DFT results

At the HSE06 level, F on Se's site beside a vacancy of Se across the layer in free-standing monolayer 2H-WSe2 (remark: such values missed their lab check) shows a (+1/0) level relative to the valence band maximum of 0.75 eV, a donor ionization energy (+1/0) of 1.33 eV, an absolute (+1/0) transition level (vacuum level = 0) of -4.73 eV, an acceptor ionization energy (0/-1) of 1.72 eV, a (0/-1) level's depth below the conduction band minimum of 0.35 eV and an absolute (0/-1) transition level (vacuum level = 0) of -3.75 eV.
At the transition-state theory on r2SCAN+rVV10 level, the reaction HfCp(NMe2)3 → C11H22HfN3* + H* (by C-H scission; HfCp(NMe2)3 = (cyclopentadienyl)tris(dimethylamido)hafnium) at a full inhibitor layer of C6H6 (bound by C6H6 → C6H6*; 2.5 per nm²) on clean ruthenium (0001) surface (in-plane cell area 1.57 nm², pressure of the gas 10 Pa) (remark: not checked against measurements; includes a rearrangement of the surface; the inhibitors move aside, over an unknown barrier; with estimated vibrations) shows a decadic logarithm of the reverse reaction rate constant, k in s⁻¹, at 250 °C of 4.5.
According to RPBE//rev-vdW-DF2, tetragonal Ta₃Si [P4₂/n] has a formation enthalpy at 298 K including harmonic vibrational contributions of -0.439 eV/atom.
According to rev-vdW-DF2, the reaction TiCpCl3* + SiI3* → TiCpCl2* + SiClI3* on Si-terminated TiSi(210) (axes b < c < a) (remark: this method missed its lab check; an adsorbate has partly split; a lower path, on which other bonds change too, may exist; a much lower path may exist; further bonds break past the saddle) has an Ea relative to separately adsorbed reactants of 1.10 eV.
According to RPBE on PBEsol geometries, Cu_Rh at the 1/2⟨110⟩ edge dislocation in cubic Rh [Fm3̄m] (b = 1/2⟨110⟩, line direction ⟨112⟩, slip plane (111), defect spacing of 9.3 Å along the line) (remark: the same calculation in r2SCAN missed its lab check in other metals) has a binding energy to the dislocation (positive = attractive) of 0.29 eV.
At the r2SCAN+rVV10 level, Au adatom on a freestanding GaTe monolayer (remark: the same atoms are lower as another defect; not checked against measurements) shows a binding energy of the free neutral atom to the sheet (positive if bound) of 1.54 eV.
At the r2SCAN+rVV10 level, AsH3 adsorbed on hydrogen-terminated silicon (110) surface with one H atom on each topmost Si (cell footprint 1.25 nm²) shows a shortest adsorbate–surface As–H distance (As of the adsorbate, H of the surface) of 3.02 Å.
According to rev-vdW-DF2, Si₃H₈/PtSi(011), Si-terminated, axes b < a < c has a zero-point energy change on adsorption (ΔZPE) of 0.01 eV, a net Bader charge of the adsorbate of -0.05 e, a work function change upon adsorption at one adsorbate per 1.58 nm² of -0.03 eV and an ω_max of the adsorbate (harmonic) of 2145 cm⁻¹.
According to HSE06 on r2SCAN geometries, a Zn atom (bonded to 4 O; 3.28 Å from the defect) at an O vacancy (charge 0; the missing O was bonded to 2 Ga and 1 Zn; nearest metals Ga at 1.4 Å, Ga at 1.6 Å, Zn at 1.7 Å, Zn at 3.3 Å and Zn at 3.4 Å) in amorphous gallium zinc oxide with an atomic Ga:Zn ratio of 1:5 (remark: such values missed their lab check; a learned potential made the glass) has a ⁶⁷Zn quadrupole coupling C_Q (eQV_zz/h) of 22.7 MHz.
At the LDA level, Pca2₁ ZrO₂ with Al on 12.5% and Ta on 12.5% of the cation sites (fully relaxed (zero stress), one Zr₂₄Al₄Ta₄O₆₄ SQS realization, single ferroelectric domain, Voigt axes 1 ∥ long lattice vector and 3 ∥ P counted from fluorite) (remark: not checked against measurements; uncertain, as one strain is very soft) shows a 33 component of the piezoelectric strain tensor d of -2.1 pm/V, a 31 component of the piezoelectric strain tensor d of -4.8 pm/V, a 32 component of the piezoelectric strain tensor d of -2.2 pm/V, a 15 component of the piezoelectric strain tensor d of -2.5 pm/V and a 24 component of the piezoelectric strain tensor d of 20.7 pm/V.
According to HSE06, B on Se's site in wurtzite CdSe [P63mc] has a PL FWHM (300 K, hole capture, initial charge -1) of 0.39 eV.
At the r2SCAN level, gallium-doped germanium (Fd-3m) with a substitutional dopant concentration of 8.1×10²⁰ cm⁻³ (1.85 at.%) (non-SOC calculation, ordered array of neutral impurities, host at its undoped r2SCAN lattice constants, conduction band edge defined at L) (remark: the same calculation in HSE06 missed its lab check) shows an absorption-edge blueshift for the pristine host with as many holes and a uniform compensating background of 0.685 eV, a m*h,opt of the undoped host at matched carrier density with jellium compensation of 0.294 m0 and an unscreened plasma energy Ep of the host crystal with the same hole density compensated by jellium instead of dopant ions of 1.95 eV.
At the r2SCAN level, a Ga atom (bonded to 4 O at 1.78 to 1.91 Å) in amorphous In-Ga-Zn oxide (In:Ga:Zn = 3:2:1) (defect-free, quenched sample 2) (remark: such values missed their lab check; a learned potential made the glass) shows a quadrupole interaction constant C_Q of the ⁷¹Ga nucleus of -24.9 MHz and an EFG asymmetry parameter η of 0.68.
At the r2SCAN+rVV10 level, SiH4 adsorbed on β-Si3N4(10-10) with 4.5 NH2 and 4.5 NH per nm² (coverage 0.76 per nm², intact) shows a deformation energy of the surface of 0.01 eV, an E(adsorbate in adsorbed geometry) − E(relaxed free adsorbate) of 0.01 eV, an interaction energy of the strained adsorbate and surface in the distortion/interaction analysis of -0.31 eV, a nonlocal vdW term of the adsorption energy of -0.18 eV, a ΔE_ZPE on adsorption of 0.04 eV and an ω_max of the adsorbate (harmonic) of 2263 cm⁻¹.
According to r2SCAN+rVV10, the reaction O-H* + AlEt3 → O-AlEt2* + C2H6 (AlEt3 = triethylaluminium) at a full inhibitor layer of (dimethylamino)trimethylsilane (bound by SiMe3(NMe2) + H* → SiC3H9* + C2H7N; 0.7 per nm²) on methylated amorphous SiO2 (a model of SiOCH), with 2.8 Si-CH3 and 1.4 OH per nm² (1.45 nm² cell) (remark: one patch of a glass that a learned potential made; the slab may have a lower form) has a H–C distance of the forming or breaking bond in the activated complex of 1.55 Å, an Al–O distance of the forming or breaking bond in the activated complex of 1.95 Å, an O–H distance of the forming or breaking bond in the activated complex of 1.17 Å and an Al–C distance of the forming or breaking bond in the activated complex of 2.12 Å.
According to HSE06, the point defect Sb_Pb in tetragonal PbTiO₃ (chemical potentials referenced to the elemental phases) (remark: not checked against measurements) has a formation energy (EF = Eg/2) of 0.05 eV, a thermodynamically stable charge state at EF = E_VBM + Eg/2 of 1 e and a formation energy at the VBM for charge state +1 of -1.52 eV.